First-principles data

amorphous HfO$_{2}$ surface at a coverage of 6.7 OH per nm², C atom (bonded to 2 H and 2 C; one of 2 alike) of intact adsorbed BuOH, surface coverage 0.84 nm⁻²; HSE06 ΔSCF on r²SCAN+rVV10 geometries (remark: not checked against measurements; one small patch, and a learned potential made the glass); core-level C 1s binding-energy shift (relative to C bonded to 2 H and 2 C in gaseous BuOH, a mean over 2 such atoms): -0.80 eV
planar-constrained hexagonal h-GaN with 8.33% of the cations replaced by Mg and 8.33% by Zr, lattice-matched in plane to wurtzite (0001), biaxially strained by 0%, one SQS supercell (Ga$_{40}$Mg$_{4}$Zr$_{4}$N$_{48}$); r²SCAN+rVV10; mean Bader charge on Ga atoms: 1.69 e; mean Bader charge on Mg atoms: 1.70 e; mean Bader charge on Zr atoms: 2.32 e; mean Bader charge on N atoms: -1.74 e
β-Si3N4 [P63/m], Fe on Si's site, in its lowest form at each charge; DFT-r2SCAN (remark: the supercell may bias an open shell's anisotropy; not checked against measurements); strain derivative of the defect formation energy, dE_f/dε, for biaxial tension in the (001) plane, q = -1, E$_{F}$ at the VBM: -167 meV/%; strain derivative of the defect formation energy for uniaxial stress along [100] (tensile strain positive), charge state -1, E$_{F}$ at the VBM, minimum over defect orientations: -72 meV/%; maximum strain derivative of the defect formation energy over orientations, uniaxial tension along [100], charge state -1, Fermi level at the VBM: -20 meV/%
MgO [Fm-3m], Rh on Mg's site, charge +2, spin 1/2, about D4h symmetry, nucleus: Mg with 6 O at 2.05 to 2.15 Å, 3.03 Å from the atom with the most spin, mean of 4 alike; PBEsol on HSE06 geometries (remark: the isotropic part lacks core polarization); ²⁵Mg isotropic hyperfine coupling constant: -1.89 MHz; anisotropic ²⁵Mg hyperfine coupling constant b (A∥ = a + 2b): -0.40 MHz
the gas-phase silylation Ti(CH3CH(CH3)O)4 + Si2H6 → Ti(CH3CH(CH3)O)3(SiH3) + SiH3OCH(CH3)2; transition-state theory with Eckart tunneling on ωB97M-V//ωB97X-D3(BJ) (remark: not checked against measurements); log₁₀ reaction probability per collision (100 °C, high-pressure limit): -20.5; log₁₀ reaction probability per collision (200 °C, high-pressure limit): -17.6; log₁₀ reaction probability per collision (300 °C, high-pressure limit): -15.6; log₁₀ reaction probability per collision (400 °C, high-pressure limit): -14.3
Se-doped InN (P63mc, 2.78% of N sites substituted, 8.9×10²⁰ cm⁻³), non-SOC calculation, ordered array of neutral impurities, host at its undoped r2SCAN lattice constants; TASK on r²SCAN geometries (remark: the same calculation in HSE06 missed its lab check); calculated energy gap change of the dopant-free host with an equal number of excess electrons in a homogeneous neutralizing background: -0.047 eV; optical gap widening in a charged cell of the undoped host with as many extra electrons and a uniform positive background: 1.662 eV; optical effective mass of the undoped host with the same number of electrons added in a jellium background: 0.391 m_0; unscreened plasma frequency of the undoped host with the same number of electrons in a jellium background: 1.77 eV
hydroxylated monoclinic ZrO2(-111), with 4.5 bridging OH per nm², C atom (bonded to 3 H and C; one of 4 alike) of intact adsorbed Hf(NEtMe)4, coverage 0.75 per nm²; r²SCAN+rVV10 (remark: at best metastable, as a reacted form is lower; a bond of the surface opens); bond distance R(C–H): 1.09 Å; d(C–C): 1.53 Å; height along the surface normal, measured from the adsorbate-free slab's topmost heavy atom: 5.3 Å
interstitial hydrogen near the interfaces of Si$_{3}$N$_{4}$ with the two polar faces of GaN, z = 1.0 Å into the a-Si$_{3}$N$_{4}$ from interface 1, GaN Ga face (0001) against amorphous Si$_{3}$N$_{4}$, coordination 1 N (q = +1) and 1 Si (q = -1); DFT-HSE06 (remark: one site in one model; the defect moves or rebonds away from this site; this method missed its lab check); effective U for charge state 0: -3.06 eV
a-SiC:H (42 at.% H, Si$_{40}$C$_{44}$H$_{60}$), reaction Si-C + CH3OH → Si-OCH3 + H-C of one molecule with one Si-C bond, at one 1.88 Å bond picked as typical, with the attacked Si bonded to 3 C and 1 Si, and the leaving C to 2 H and 2 Si at angles of 101°, 113° and 116° to the bond; r²SCAN on r²SCAN+rVV10 geometries (remark: the same calculation in r2SCAN+rVV10 missed its lab check on reaction energies; the glass is a bond-switching model); Δ$_{r}$E relative to the infinitely separated molecule and glass, negative if exoergic: 0.73 eV
one Al adatom on strained Au(111) (ε$_{xx}$ = ε$_{yy}$ = +3%); r²SCAN+rVV10; minimum adatom–Au distance at the TS of the lowest-barrier hop: 2.38 Å; z$_{TS}$ − z$_{top}$(clean) for the lowest-barrier hop: 1.44 Å; Bader charge at the saddle point of the lowest-barrier hop: 1.50 e; magnitude of the adatom's Hirshfeld magnetic moment (spin only) at the easiest hop's transition state: 0.00 Bohr magnetons
cubic Sc2O3 [Ia-3], Ba on Sc's site, on the 8a site with 6 O neighbours at a mean 2.12 Å; DD-RSH-CAM (remark: this method missed its lab check); highest stable charge state: 3 e; lowest stable charge state: -1 e
hydrolysis of the Si-Si bond in Si(OH)$_{3}$-Si(SiH$_{3}$)$_{3}$ (a cluster model of silicon) in aqueous solution, neat H₂O, associative path, 3 added explicit H₂O; ωB97M-V/C-PCM//B3LYP-D4 (remark: this method missed its lab check); Gibbs free energy of association of the separated reactants into the reactant complex at 25 °C: 16.6 kJ mol⁻¹; ΔG(INT1, adduct) at 25 °C relative to separated reactants: 59.6 kJ mol⁻¹; free-energy change at 25 °C on going from the separated reactants to the second transition state (in which Si–Si breaks and H is transferred): 72.1 kJ mol⁻¹; ΔG(separated reactants → Int2) at 25 °C, with the bond cleaved and a new substituent on the central atom: 55.6 kJ mol⁻¹; relative free energy of TS3 (2 H transfers, 25 °C, isolated reactants = 0): 57.0 kJ mol⁻¹; relative free energy of the product complex (PC) at 25 °C, with the sum of the isolated reactants set to zero: -80.0 kJ mol⁻¹
hydroxylated wurtzite-phase ZnO(10$\bar{1}$0) carrying 3.0 terminal and 3.0 bridging OH with 3.0 co-adsorbed H$_{2}$O per nm², surface O atom (bonded to Zn, and to Si of the adsorbate; accepting 2 H bonds from O; 0.1 Å above the adsorbate-free surface's top heavy atom) beside the adsorbed product of the step O-H* + SiMe3(NMe2) → O-SiMe3* + HNMe2, surface coverage 0.75 nm⁻²; r²SCAN on r²SCAN+rVV10 geometries (remark: the product may have lower forms); ground-state Bader charge of O: -1.49 e; Bader charge of O with the core hole (hole charge included): -0.88 e
isolated Au adatom at the B-type step (triangular microfacet) on Ru(0001); transition-state theory on RPBE with PBEsol's prefactor (remark: the same calculation in r2SCAN+rVV10 missed its lab check on barriers); rate constant k(25 °C) per path for terrace hops: 2.4e+10 s⁻¹; rate constant k(100 °C) per path for terrace hops: 5.3e+10 s⁻¹
the reaction Al(N(CH3)2)2F* → Al(N(CH3)2)F* + N(CH3)2* on Al/Ru-terminated RuAl(110); optB88-vdW//rev-vdW-DF2 (remark: this method puts whole depositions too far uphill); reaction energy E$_{rxn}$, non-interacting separate adsorbates: 0.44 eV
hydroxylated α-Al$_{2}$O$_{3}$(0001) slab bearing 15.3 bridging OH per square nanometer of surface, band of the umbrella of CH3 bonded to Al (the higher in wavenumber of 2 such; 4 modes per cell) at the reacting site after the step O-SiMe3* + Al2Me6 → O-Al2Me5* + SiMe4 (earlier: SiMe3(NMe2) binds at O-H and loses NMe2 as HNMe2), 1.4 nm² supercell; DFT-PBEsol (remark: such values missed their lab check in r2SCAN+rVV10; the product may have lower forms); harmonic band position averaged over modes with intensities as weights: 1150 cm^-1